DFT results

Task: estimate the ensemble Monte Carlo (on r²SCAN's valleys corrected by HSE06) result for PbSn3O8 in C222, no. 21 (bands: hse06, direction: fastest, kelvin: 300, field: 300, length: 50).
Answer: maximum drift velocity of electrons 2.63 10⁷ cm/s, field at which electrons reach 90% of their maximum velocity 210 kV/cm, drift velocity of electrons at 300 kV/cm 2.63 10⁷ cm/s, mean energy of electrons at 300 kV/cm 0.478 eV, mean velocity of electrons over their first 50 nm at 300 kV/cm 2.69 10⁷ cm/s and electron mobility along the field by Monte Carlo 410 cm²/(V s)

Q: What does r²SCAN+U give for NiPtO3 in C2/m, no. 12 (remark: without scattering by spins)?
A: The lattice thermal conductivity along a at 300 K by the Boltzmann equation in r2SCAN+U is 15.23 W/(m K), the lattice thermal conductivity along b at 300 K by the Boltzmann equation in r2SCAN+U is 15.38 W/(m K), the lattice thermal conductivity along c at 300 K by the Boltzmann equation in r2SCAN+U is 12.58 W/(m K), the lattice thermal conductivity in its best direction at 300 K by the Boltzmann equation in r2SCAN+U is 15.38 W/(m K) and the mean lattice thermal conductivity with one isotope of each element at 300 K by the Boltzmann equation in r2SCAN+U is 14.31 W/(m K).

Task: estimate the r²SCAN result for Li2Sc2CO2 in R-3m, no. 166.
Answer: calculated band gap 0.90 eV

Task: estimate the r²SCAN result for KLa2Mn2O7 in I4/mmm, no. 139.
Answer: volume 12.6 Å³/atom

Q: What does r²SCAN+rVV10 give for HgZnGeS4 in I-4?
A: The energy above competing phases is 24 meV/atom.

Q: What does r²SCAN give for Ca8Pd in Fm-3m, no. 225?
A: The contrast of the reflectance between polarisations at 633 nm is 0 points, the mean ε2 of the transitions between bands from 800 to 2500 nm is 23.3, the mean absorption of a small sphere in water from 700 to 1350 nm is 5.1 μm² per μm³ and the mean absorption of a small sphere in water from 400 to 700 nm is 79.1 μm² per μm³.

Task: estimate the r²SCAN result for AgCdInSiP2S2 in P-421m, no. 113.
Answer: bulk modulus 66 GPa

Task: estimate the linear response in r²SCAN result for epsilon-Ni3N.
Answer: electron-phonon coupling λ 0.31